{"formula": "triclinic Ag2B2S3Se", "sg": "P1", "case": "P1 ordered phase, 42% dissimilar pairs", "xc": "SCAN", "remark": "doubtful: it includes the strain energy of another functional's geometry", "formation enthalpy [eV/atom]": -0.3}
{"formula": "trigonal In3Al2BSb6", "sg": "P3m1", "xc": "optPBE-vdW", "formation enthalpy [eV/atom]": 0.1}
{"formula": "hexagonal Zr3Sn", "sg": "P6_3/mmc", "xc": "DFT (PBEsol)", "formation enthalpy [eV/atom]": -0.4}
{"formula": "tetragonal MgHg2Be2S5", "sg": "I-4m2", "xc": "HSE06 hybrid DFT", "formation enthalpy [eV/atom]": -0.8}
{"formula": "hexagonal CrV2WN4", "sg": "P-6m2", "xc": "r2SCAN meta-GGA", "formation enthalpy [eV/atom]": -0.9}
{"formula": "Cs4Pd2Te3Se", "sg": "Cmc21", "case": "Cm order with 50% unlike pairs", "xc": "DFT (PBEsol)", "formation enthalpy [eV/atom]": -0.8}
{"formula": "rhombohedral Cr2Ir2C", "sg": "R-3m", "xc": "DFT (PBEsol)", "formation enthalpy [eV/atom]": -0.2}
{"formula": "monoclinic Zr2WTe6", "sg": "C2/m", "xc": "mBEEF", "remark": "doubtful: it includes the strain energy of another functional's geometry", "formation enthalpy [eV/atom]": -0.5}
{"formula": "hexagonal NiZn2In", "sg": "P6_3/mmc", "xc": "OFR2", "formation enthalpy [eV/atom]": -0.1}
{"formula": "orthorhombic BAl6P2As5", "sg": "Imm2", "xc": "PET-OMAD-S (machine-learned potential)", "formation enthalpy [eV/atom]": -0.3}
{"formula": "TiBr2I2", "sg": "Cmmm", "xc": "HSE06+D3(BJ)", "remark": "doubtful: it includes the strain energy of another functional's geometry", "formation enthalpy [eV/atom]": -1.3}
{"formula": "cubic Ag6Bi2SC4O16", "sg": "Fd-3", "xc": "rev-vdW-DF2", "remark": "doubtful: it includes the strain energy of another functional's geometry", "formation enthalpy [eV/atom]": -0.9}
{"formula": "TaVPt2Se8", "sg": "P-1", "xc": "optB86b-vdW", "remark": "doubtful: it includes the strain energy of another functional's geometry", "formation enthalpy [eV/atom]": -0.5}
{"formula": "monoclinic AgCuZnSnSe4", "sg": "C2", "case": "ordered, space group C2", "xc": "r2SCAN meta-GGA", "formation enthalpy [eV/atom]": -0.5}
{"formula": "tetragonal LaMnAl6", "sg": "P4/mmm", "case": "moments aligned ferromagnetically", "xc": "HSE06 hybrid DFT", "remark": "doubtful: it includes the strain energy of another functional's geometry", "formation enthalpy [eV/atom]": -0.2}
{"formula": "CrPTe3", "sg": "C2/m", "xc": "DFT-LDA", "remark": "doubtful: it includes the strain energy of another functional's geometry", "formation enthalpy [eV/atom]": 0.0}
{"formula": "Mo3PtNi2", "sg": "Cmmm", "xc": "DFT (PBEsol)", "formation enthalpy [eV/atom]": -0.1}
{"formula": "tetragonal Ba3Lu2O6", "sg": "I4/mmm", "xc": "MACE-MPA-0 (machine-learned potential)", "formation enthalpy [eV/atom]": -3.2}
{"formula": "monoclinic MnRh2SeO8", "sg": "P2/m", "xc": "r2SCAN meta-GGA", "formation enthalpy [eV/atom]": -1.1}
{"formula": "Zr2NbMoS8", "sg": "Imm2", "xc": "r2SCAN+D3(BJ)-ATM", "formation enthalpy [eV/atom]": -1.4}
{"formula": "rhombohedral Al5AgSeS7", "sg": "R3m", "xc": "PET-OMat-S (machine-learned potential)", "formation enthalpy [eV/atom]": -0.9}
{"formula": "orthorhombic Sc2NiC4", "sg": "Ibam", "xc": "BLYP", "remark": "doubtful: it includes the strain energy of another functional's geometry", "formation enthalpy [eV/atom]": -0.4}
{"formula": "orthorhombic CaLaPt2Si4", "sg": "Amm2", "xc": "optB88-vdW", "formation enthalpy [eV/atom]": -0.9}
{"formula": "In3TiCu2O6", "sg": "C2/m", "xc": "r2SCAN meta-GGA", "formation enthalpy [eV/atom]": -1.4}
{"formula": "rhombohedral Mo6AgSe8", "sg": "R-3", "xc": "r2SCAN meta-GGA", "formation enthalpy [eV/atom]": -0.6}
{"formula": "tetragonal CsNaTlPO4", "sg": "I-4", "xc": "RPA@r2SCAN", "formation enthalpy [eV/atom]": -2.1}
{"formula": "rhombohedral Fr4CaP2", "sg": "R-3m", "xc": "DFT (PBEsol)", "formation enthalpy [eV/atom]": -0.2}
{"formula": "cubic ScRhNiSn", "sg": "F-43m", "xc": "PET-OMat-S (machine-learned potential)", "formation enthalpy [eV/atom]": -0.7}
{"formula": "tetragonal Sc5HfCu4", "sg": "P4/mmm", "xc": "PET-OMat-S (machine-learned potential)", "formation enthalpy [eV/atom]": -0.2}
{"formula": "Pd2Pt2Al", "sg": "I4/mmm", "xc": "PET-OMat-S (machine-learned potential)", "formation enthalpy [eV/atom]": -0.5}
{"formula": "trigonal V2Ni12Si7", "sg": "P-3", "xc": "HSE06 hybrid DFT", "remark": "doubtful: it includes the strain energy of another functional's geometry", "formation enthalpy [eV/atom]": -0.6}
{"formula": "FeTeMoO6", "sg": "P21212", "xc": "rVV10", "remark": "not the ground state", "formation enthalpy [eV/atom]": -1.6}